Simulation summary

Calculations on MnIn2PuO8 (Cmmm) with DFT (r2SCAN) yield a formation energy relative to the convex hull of 99 meV atom⁻¹, a cohesive energy Ec of 4.91 eV per atom, a theoretical density of 7.40 g/cm^3 and an E_form (SOC) of -2.118 eV per atom.